DFT results

compound & symmetry & case & functional & hole mass (harmonic mean over directions) [m_e] \\
\hline
ZnSnPAs & Cc, #9 & - & GLLB-SC & 0.116 \\
HfSnO$_4$ & P$\bar{4}$m2, #115 & - & LDA & 1.706 \\
ordered Ba$_{0.5}$Sr$_{0.5}$Zr$_{0.5}$Ti$_{0.5}$O$_3$ & Pmmm, #47 & - & LDA & 1.254 \\
HfNI & R-3m & sheet, 2 layers & PBE+D3(BJ) & 0.450 \\